DFT results

crystal  space group  case  functional  remark  result
polarite (Pd2PbBi)  -  r²SCAN meta-GGA geometry, axes labelled c, a, b from longest to shortest  r2SCAN  -  resistivity–mean free path product for transport along a, constant-λ approximation 18.9 ×10⁻¹⁶ Ω m²; (ρ₀λ)_b, constant mean free path 18.3 ×10⁻¹⁶ Ω m²; resistivity–mean free path product for transport along c, constant-λ approximation 24.3 ×10⁻¹⁶ Ω m²; ρ×λ figure of merit (constant mean free path, from the isotropic average of the conductivity tensor) 20.2 ×10⁻¹⁶ Ω m²
the gas-phase protolysis NbI5 + CH3OH → Nb(CH3O)I4 + HI  -  -  PBE0-D3(BJ)//ωB97X-D3(BJ)  the same calculation in ωB97M-V missed its lab check on transition metals' reaction enthalpies  298 K reaction enthalpy -38.7 kJ/mol
clean TiN(100) surface  -  inhibitor layer of butylamine (bound by BuNH2 → C4H10N* + ½ H2), A = 1.78 nm² per cell  rev-vdW-DF2//r²SCAN+rVV10  r2SCAN+rVV10 missed its lab check on layers' densities and losses  saturation density of molecules, until sites are exhausted or further molecules bind over 0.5 eV more weakly than the first 5.6 molecules per nm²
clean (0001) surface of ruthenium  -  reaction MoCl5 → MoCl4* + Cl* at a full inhibitor layer of acetylacetone (enol) (bound by Hacac → C5H7O2* + ½ H2; 2.5 per nm²), less one molecule per cell,, A = 1.57 nm² per cell  rev-vdW-DF2//r²SCAN+rVV10  not checked against measurements; its electronic state is in doubt  ETS relative to the separated reactants -4.10 eV; ETS(inhibited) − ETS(uninhibited), each at its best site 0.98 eV
gaseous WH2(CH3)Cp  -  -  ωB97X-D3(BJ)  -  magnitude of the dipole moment 2.16 D
α-phase Al2O3(0001) surface after hydroxylation, with an areal density of bridging OH of 15.3 nm⁻²  -  reaction O-H* + AlH3(NEtMe2) → O-AlH2(NEtMe2)* + H2 (first ligand exchange), A = 1.37 nm² per surface cell  RPBE//r²SCAN+rVV10  r2SCAN+rVV10 missed its lab check on barriers  transition-state energy relative to the adsorbed state 0.76 eV; ETS relative to separated reactants 0.56 eV; reverse activation energy from the adsorbed products 0.71 eV
4H-SiC  -  Ni(C) center, 4H phase, k site of the C sublattice, net charge +2, off-center relaxation of Ni to a vacancy–interstitial-type geometry  PBEsol  from a small supercell, whose images affect the defect strongly  distance r(Ni–Si) to the 3rd nearest of the Si atoms adjacent to Ni or to its site before relaxation 2.14 Å; longitudinal spring constant between nickel and its 3rd nearest silicon atom among the neighbors of its relaxed and initial positions 9.2 eV/Å²; distance r(Ni–Si) to the 4th nearest Si (counting atoms neighbouring Ni or its site before relaxation) 3.38 Å; Ni–Si stretching force constant for the 4th nearest Si among the neighbors of Ni and of its initial site -1.4 eV/Å²
ion-pair production in the gas phase (e + WO2(NH2) → WO2⁺ + NH2⁻ + e)  -  -  B2GP-PLYP-D3(BJ)//ωB97X-D3(BJ)  not checked against measurements  0 K thermochemical limit for the reaction 12.60 eV
Sn-substituted tetragonal WSi2(112) (Si-terminated, one Si → Sn, site depth 0.5 Å)  -  -  r²SCAN+rVV10 on rescaled rev-vdW-DF2 geometries  the same calculation in rev-vdW-DF2 missed its lab check on pure metals  impurity formation energy E_form for Sn in place of Si, relative to the elemental solids α-Sn and Si 0.23 eV; energy of segregation from the corresponding site 4.4 Å deep to this site (negative if favorable) -1.88 eV
perovskite compound GdScO3  -  monodomain P21/m phase under +2% (001) epitaxial strain, pseudocubic axes chosen so that a ≤ b, 0 K, lattice vectors fixed  r²SCAN+rVV10 with PBEsol's Born charges and ε∞  not checked against measurements  lowest principal static dielectric constant 21.2; second-largest principal static dielectric constant 27.9; static relative permittivity εr (maximum principal value) 31.5
vitreous AlN  -  reaction Al-N + NH3 → Al-NH2 + H-N of one molecule with one Al-N bond, for one 2.06 Å bond chosen for a low-energy transition state, attacked Al bonded to 5 N, leaving N bonded to 4 Al at 99°, 116° and 137° to that bond  rev-vdW-DF2 on r²SCAN+rVV10 geometries  barely checked against measurements; a learned potential made the glass; other bonds change too; probably about 0.2 eV too low, to judge by coupled cluster on molecules; the search is unsure in glasses with a metal  reaction barrier measured from the free molecule and the empty glass 0.85 eV
a-InGaZnO (In:Ga:Zn = 2:3:1)  -  O atom (bonded to 1 In and 2 Ga; 2.58 Å from the defect) at an O vacancy (charge +2; the missing O was bonded to 2 Ga and 1 Zn; nearest metals Zn at 1.6 Å, Ga at 2.4 Å, Ga at 2.7 Å, Zn at 3.5 Å and Ga at 3.5 Å)  r2SCAN  not checked against measurements; a learned potential made the glass; without the cell's charged background, about 0.2 eV higher per unit of positive charge; with the core hole its sign may differ  O 1s BE shift (initial state only) vs. mean O BE of the defect-free film -0.08 eV; O 1s binding energy shift without final-state effects, relative to the same atom in the absence of the defect 0.36 eV
gas-phase dissociative electron attachment e⁻ + Al(MeCp)Me → Al(MeCp) + CH3⁻  -  -  B2GP-PLYP-D3(BJ)//ωB97X-D3(BJ)  not checked against measurements  0 K thermochemical limit for the reaction 1.05 eV
gaseous ZnH(CF3)  -  name: hydrido(trifluoromethyl)zinc  ωB97X-D3(BJ)  -  Zn Hirshfeld charge 0.48 e; H Hirshfeld charge -0.15 e; Hirshfeld charge of the trifluoromethyl group -0.33 e
substrate-free ultrathin film of anatase-type TiO2 (parent space group I41/amd, (112) orientation, 6 cation layers)  -  with 1 adsorbed HCl per face in a 29 Å² surface unit cell  HSE06 on r²SCAN+rVV10 geometries  not checked against measurements; sensitive to the arrangement of H; the k-mesh can miss a band edge  VBM depth below the mean vacuum level of the two faces 9.21 eV; EA (average of both surfaces) 5.58 eV; theoretical electronic band gap (counting any surface states) 3.63 eV
aqueous-phase Si–N bond scission via acidic hydrolysis with H3O⁺ at the Si(OH)2-NH site of a Si(OH)2NH(SiH2NH)2 ring cluster representing silicon nitride  -  associative pathway, 3 additional explicit waters, etchant concentration 1 mol/L  ωB97M-V/C-PCM//B3LYP-D4  this method missed its lab check; ωB97M-V's Si-N barriers are far below those from measured etch rates  activation free energy at 25 °C (largest rise from the reactants or any earlier minimum) 44.4 kJ/mol; lg(k/s⁻¹) per bond from Eyring theory at 25 °C and c(etchant) = 1 mol/L 5.0
a-InGaZnO (In:Ga:Zn = 5:1:6)  -  In atom (neighbours O at 2.02, 2.05, 2.13 and 2.13 Å; nearest metal Zn at 3.04 Å; 2.29 Å from the defect) at an O vacancy (charge +2; the missing O was bonded to 1 In, 1 Ga and 2 Zn; nearest metals Zn at 2.0 Å, Ga at 2.1 Å, In at 2.3 Å, Zn at 2.8 Å and Zn at 3.0 Å)  r2SCAN  not checked against measurements; a learned potential made the glass; without the cell's charged background, about 0.2 eV higher per unit of positive charge; with the core hole its sign may differ  In 1s BE shift (initial state only) vs. mean In BE of the defect-free film 0.61 eV; In 1s binding energy shift without final-state effects, relative to the same atom in the absence of the defect 0.97 eV
orthorhombic NbNiP  #62  r²SCAN meta-GGA geometry, axes labelled c, a, b from longest to shortest  HSE06 + Boltzmann transport with a constant relaxation time  the same calculation in r2SCAN missed its lab check on Hall coefficients for a constant mean free path; the mean Hall coefficient's sign depends on the scattering that is assumed  ordinary low-field Hall coefficient RH for B ∥ a at 295 K (negative for electrons) 5.75 ×10⁻¹⁰ m³/C; ordinary Hall coefficient R0 at 295 K in a weak field parallel to b (negative for electron-like carriers) 16.7 ×10⁻¹⁰ m³/C; RH (ordinary, B → 0, B ∥ c, T = 295 K, negative if electron-like) -44.6 ×10⁻¹⁰ m³/C; direction-averaged ordinary low-field Hall coefficient RH at 295 K (negative for electrons) -7.38 ×10⁻¹⁰ m³/C
reaction Sc(acac)2* → Sc(acac)* + acac* on Al/Sc-terminated Al3Sc(111)  -  acac: acetylacetonate  rev-vdW-DF2  an earlier saddle may be higher  TS Sc···C distance (bond cleavage) 3.26 Å; transition-state imaginary-mode wavenumber with immobile slab atoms, sign dropped 41 1/cm; Q_ads^TS (Bader, net) -0.99 e; ΔE_ZPE‡ for the forward reaction 0.01 eV
bare GaN(10-10)  -  etch step HCl(g) → Cl (on 1 Ga) + H (on 1 N) (HCl splitting its H-Cl bond, starting over Ga and N), 0.99 nm² cell  rev-vdW-DF2//r²SCAN+rVV10  not checked against measurements  energy change on forming the product from the separated reactants -2.89 eV
beta-Ga2O3  #12  Cr(Ga) center, charge +1, spin 1, on the Ga site with 6 O at a mean 2.00 Å, about Cs symmetry, nucleus: Ga with 6 O at 1.93 to 2.12 Å, 3.14 Å from the atom with the most spin, mean of 2 alike  HSE06  the isotropic part lacks core polarization  A_iso(⁶⁹Ga) 13.1 MHz; ⁶⁹Ga anisotropic hyperfine parameter b (A∥ = a + 2b) 0.93 MHz
aluminum-doped Si3Ge (P-4m2) with [Al_Ge] = 1.5×10²¹ cm⁻³ (12.5% of that sublattice)  -  non-SOC calculation, ordered alloy host at its undoped r2SCAN lattice constants, periodic neutral impurity array  HSE06 on r²SCAN geometries  not checked against measurements  E_VBM − EF (pristine host, rigid bands, equal hole concentration) 0.423 eV; g(EF) of the undoped host in the rigid-band model at equal hole concentration 5.9e+21 per eV per cm³
phosphorus-doped SiGe (F-43m) with a dopant concentration of 8.7×10²⁰ atoms/cm³ (3.7% of the silicon replaced)  -  non-SOC calculation, ordered alloy host at its undoped r2SCAN lattice constants, periodic neutral impurity array  r2SCAN  the same calculation in HSE06 missed its lab check  theoretical energy gap change due to doping, between the band edges of host character 0.003 eV
zinc-blende GaSb  #216  Zn(i) center  HSE06  -  r_min(Zn–Ga), charge state q = +1 2.73 Å; r_min(Zn–Ga), charge state q = 0 2.70 Å